Computed values

monoclinic ZrO2 (space group P21/c), W on Zr's site, in its lowest form at each charge by r²SCAN (remark: not checked against measurements) => charge-state +1 relaxation volume, Fermi level pinned to the valence band edge -5.4 Å^3, defect relaxation volume in charge state +1 at EF = E_CBM -5.2 Å^3
HZO (space group Pc), substitutional platinum impurity at the hafnium site (Pt_Hf), alloy with ordered site occupancies, energetically preferred defect structure taken separately for each charge by r²SCAN (remark: not checked against measurements) => relaxation volume in charge state 0 2.0 Å^3, biaxial strain coefficient of the formation energy, (001) plane, tensile strain positive, charge state q = 0 -28 meV/%, ∂E_form/∂ε for [100] uniaxial loading with free lateral relaxation, tensile strain positive, charge 0 -38 meV/%
InGaZnO4 (space group P2/m), Tc on Ga's site, with its cations ordered, in its lowest form at each charge by HSE (remark: not checked against measurements) => charge-state +2 relaxation volume, Fermi level pinned to the valence band edge 9.9 Å^3, defect relaxation volume in charge state +2 at EF = E_CBM 17.3 Å^3
m-hafnium oxide, complex of a substitutional silicon impurity at the hafnium site and an interstitial nitrogen atom (Si_Hf–Nᵢ), ground-state configuration in each charge state by DD-r²SCAN (remark: not checked against measurements) => charge-state +1 relaxation volume, Fermi level pinned to the valence band edge 6.0 Å^3, defect relaxation volume in charge state +1 at EF = E_CBM 7.3 Å^3, linear strain dependence of the formation energy under in-plane biaxial tension on (001), defect charge +1, Fermi level pinned at the valence band edge 42 meV/%, slope of defect formation energy vs. tensile strain, uniaxial stress along [100], charge +1, Fermi level at the valence band edge -65 meV/%
diamond cubic silicon (space group Fd-3m), complex of an interstitial hydrogen atom and an interstitial oxygen atom (Hᵢ–Oᵢ), ground-state configuration in each charge state by r²SCAN => charge-state +1 relaxation volume, Fermi level pinned to the valence band edge 17.0 Å^3, defect relaxation volume in charge state +1 at EF = E_CBM 14.2 Å^3, min. slope of formation energy vs. (001) biaxial tensile strain across orientational variants of the defect, q = +1, EF = VBM -133 meV/%, largest (most positive) strain derivative of the formation energy among defect orientations, (001) biaxial tension, charge state +1, Fermi level at the valence band maximum -124 meV/%, strain sensitivity of the defect formation energy under [110] uniaxial tensile stress, signed minimum over orientations (q = +1, Fermi level at VBM) -104 meV/%, maximum strain derivative of the defect formation energy over orientations, uniaxial tension along [110], charge state +1, Fermi level at the VBM -12 meV/%
CuAu-I ordered InGaAs₂ (space group P-4m2), substitutional carbon impurity at the arsenic site (C_As), alloy with ordered site occupancies, energetically preferred defect structure taken separately for each charge by HSE (remark: not checked against measurements) => charge-state -1 relaxation volume, Fermi level pinned to the valence band edge -30.1 Å^3, defect relaxation volume in charge state -1 at EF = E_CBM -46.7 Å^3, linear strain dependence of the formation energy under in-plane biaxial tension on (001), defect charge -1, Fermi level pinned at the valence band edge 158 meV/%, lower limit over orientations of the formation energy vs. tensile strain slope, [100] uniaxial stress in the tetragonal setting, charge -1, Fermi energy at the valence band edge 66 meV/%, upper limit over orientations of the formation energy vs. tensile strain slope, [100] uniaxial stress in the tetragonal setting, charge -1, Fermi energy at the valence band edge 89 meV/%
zincblende indium phosphide (space group F-43m), complex of a phosphorus vacancy and an interstitial hydrogen atom (V_P–Hᵢ), ground-state configuration in each charge state by DD-r²SCAN => charge-state +2 relaxation volume, Fermi level pinned to the valence band edge 12.3 Å^3, defect relaxation volume in charge state +2 at EF = E_CBM 40.4 Å^3, linear strain dependence of the formation energy under in-plane biaxial tension on (001), defect charge +2, Fermi level pinned at the valence band edge -50 meV/%, strain sensitivity of the defect formation energy under [110] uniaxial tensile stress, signed minimum over orientations (q = +2, Fermi level at VBM) -29 meV/%, maximum strain derivative of the defect formation energy over orientations, uniaxial tension along [110], charge state +2, Fermi level at the VBM -20 meV/%
MgO (space group Fm-3m), Ag on Mg's site, in its lowest form at each charge by HSE (remark: not checked against measurements) => relaxation volume in charge state 0 7.7 Å^3
bixbyite indium oxide (space group Ia-3), substitutional arsenic impurity at the indium site (As_In), ground-state configuration in each charge state by HSE (remark: not checked against measurements) => charge-state +2 relaxation volume, Fermi level pinned to the valence band edge -8.9 Å^3, defect relaxation volume in charge state +2 at EF = E_CBM 3.0 Å^3, linear strain dependence of the formation energy under in-plane biaxial tension on (001), defect charge +2, Fermi level pinned at the valence band edge 97 meV/%, strain sensitivity of the defect formation energy under [110] uniaxial tensile stress, signed minimum over orientations (q = +2, Fermi level at VBM) 0 meV/%, maximum strain derivative of the defect formation energy over orientations, uniaxial tension along [110], charge state +2, Fermi level at the VBM 65 meV/%
hcp Ru (space group P63/mmc), Al on Ru's site by r²SCAN (remark: the same calculation in PBEsol missed its lab check) => Ω_rel 0.6 Å^3, biaxial strain coefficient of the formation energy, (001) plane, tensile strain positive 16 meV/%, ∂E_form/∂ε for [100] uniaxial loading with free lateral relaxation, tensile strain positive 6 meV/%
sapphire (alumina), complex of a substitutional carbon impurity at the aluminum site and a native oxygen interstitial (C_Al–Oᵢ), ground-state configuration in each charge state by DD-r²SCAN (remark: not checked against measurements) => charge-state -3 relaxation volume, Fermi level pinned to the valence band edge 22.4 Å^3, defect relaxation volume in charge state -3 at EF = E_CBM -1.8 Å^3, linear strain dependence of the formation energy under in-plane biaxial tension on (001), defect charge -3, Fermi level pinned at the valence band edge -792 meV/%, strain sensitivity of the defect formation energy under [100] uniaxial tensile stress, signed minimum over orientations (q = -3, Fermi level at VBM) -333 meV/%, maximum strain derivative of the defect formation energy over orientations, uniaxial tension along [100], charge state -3, Fermi level at the VBM -199 meV/%
fcc platinum, substitutional tantalum (Ta_Pt) by RPBE (remark: the same calculation in PBEsol missed its lab check) => Ω_rel 1.5 Å^3, biaxial strain coefficient of the formation energy, (111) plane, tensile strain positive -16 meV/%, ∂E_form/∂ε for [100] uniaxial loading with free lateral relaxation, tensile strain positive -4 meV/%
w-aluminum nitride, substitutional arsenic impurity at the nitrogen site (As_N), ground-state configuration in each charge state by r²SCAN (remark: not checked against measurements) => charge-state +1 relaxation volume, Fermi level pinned to the valence band edge 16.7 Å^3, defect relaxation volume in charge state +1 at EF = E_CBM 23.5 Å^3, linear strain dependence of the formation energy under in-plane biaxial tension on (001), defect charge +1, Fermi level pinned at the valence band edge -334 meV/%, slope of defect formation energy vs. tensile strain, uniaxial stress along [100], charge +1, Fermi level at the valence band edge -119 meV/%
Cu (space group Fm-3m), interstitial O, most stable site, O next to 6 Cu by r²SCAN (remark: rough, from a coarse k-mesh) => Ω_rel 11.5 Å^3
zincblende SiGe, silicon vacancy (V_Si), alloy with ordered site occupancies, energetically preferred defect structure taken separately for each charge by HSE (remark: the spin is unsure; not checked against measurements) => charge-state -1 relaxation volume, Fermi level pinned to the valence band edge -12.0 Å^3, defect relaxation volume in charge state -1 at EF = E_CBM -9.2 Å^3, linear strain dependence of the formation energy under in-plane biaxial tension on (001), defect charge -1, Fermi level pinned at the valence band edge 82 meV/%, strain sensitivity of the defect formation energy under [110] uniaxial tensile stress, signed minimum over orientations (q = -1, Fermi level at VBM) 33 meV/%, maximum strain derivative of the defect formation energy over orientations, uniaxial tension along [110], charge state -1, Fermi level at the VBM 46 meV/%
4H-SiC (space group P63mc), Rh on Si's site, in its lowest form at each charge by HSE (remark: not checked against measurements) => charge-state +1 relaxation volume, Fermi level pinned to the valence band edge 4.1 Å^3, defect relaxation volume in charge state +1 at EF = E_CBM 4.5 Å^3, linear strain dependence of the formation energy under in-plane biaxial tension on (001), defect charge +1, Fermi level pinned at the valence band edge -138 meV/%, slope of defect formation energy vs. tensile strain, uniaxial stress along [100], charge +1, Fermi level at the valence band edge -55 meV/%
tungsten (space group Im-3m), substitutional titanium (Ti_W) by GGA-PBEsol (remark: this method missed its lab check) => Ω_rel -0.7 Å^3, biaxial strain coefficient of the formation energy, (110) plane, tensile strain positive 16 meV/%, ∂E_form/∂ε for [100] uniaxial loading with free lateral relaxation, tensile strain positive 6 meV/%
zincblende gallium antimonide (space group F-43m), complex of an interstitial hydrogen atom and an interstitial hydrogen atom (Hᵢ–Hᵢ), ground-state configuration in each charge state by r²SCAN (remark: not checked against measurements) => relaxation volume in charge state 0 7.1 Å^3, biaxial strain coefficient of the formation energy, (001) plane, tensile strain positive, charge state q = 0 -27 meV/%, ∂E_form/∂ε for [110] uniaxial loading with free lateral relaxation, tensile strain positive, charge 0 -13 meV/%
Ti₂AlC (titanium aluminum carbide) (space group P6₃/mmc), H bound to the C vacancy, H at a site neighboring 6 Ti by r²SCAN (remark: rough, from a coarse k-mesh) => Ω_rel -3.6 Å^3
zirconium silicate (space group I4₁/amd), interstitial hydrogen atom (Hᵢ), ground-state configuration in each charge state by HSE (remark: not checked against measurements) => charge-state +1 relaxation volume, Fermi level pinned to the valence band edge 1.9 Å^3, defect relaxation volume in charge state +1 at EF = E_CBM 6.3 Å^3, linear strain dependence of the formation energy under in-plane biaxial tension on (001), defect charge +1, Fermi level pinned at the valence band edge -35 meV/%, strain sensitivity of the defect formation energy under [100] uniaxial tensile stress, signed minimum over orientations (q = +1, Fermi level at VBM) -50 meV/%, maximum strain derivative of the defect formation energy over orientations, uniaxial tension along [100], charge state +1, Fermi level at the VBM 16 meV/%
Al3Sc (space group Pm-3m), He trapped at a vacancy of Al, He next to 8 Al and 4 Sc by r²SCAN (remark: rough, from a coarse k-mesh) => Ω_rel 4.5 Å^3
hexagonal lanthanum oxide (space group P-3m1), complex of a substitutional aluminum impurity at the lanthanum site and an oxygen vacancy (Al_La–V_O), ground-state configuration in each charge state by DD-r²SCAN (remark: not checked against measurements) => charge-state +2 relaxation volume, Fermi level pinned to the valence band edge -2.8 Å^3, defect relaxation volume in charge state +2 at EF = E_CBM -1.9 Å^3, linear strain dependence of the formation energy under in-plane biaxial tension on (001), defect charge +2, Fermi level pinned at the valence band edge 245 meV/%, strain sensitivity of the defect formation energy under [100] uniaxial tensile stress, signed minimum over orientations (q = +2, Fermi level at VBM) -7 meV/%, maximum strain derivative of the defect formation energy over orientations, uniaxial tension along [100], charge state +2, Fermi level at the VBM 77 meV/%
alpha-quartz silica, substitutional technetium impurity at the silicon site (Tc_Si), ground-state configuration in each charge state by r²SCAN (remark: not checked against measurements) => charge-state +1 relaxation volume, Fermi level pinned to the valence band edge 4.7 Å^3, defect relaxation volume in charge state +1 at EF = E_CBM 19.6 Å^3
beta-silicon nitride, complex of a substitutional boron impurity at the silicon site and silicon on the nitrogen site (B_Si–Si_N), ground-state configuration in each charge state by DD-r²SCAN (remark: not checked against measurements) => charge-state +1 relaxation volume, Fermi level pinned to the valence band edge 6.4 Å^3, defect relaxation volume in charge state +1 at EF = E_CBM 8.7 Å^3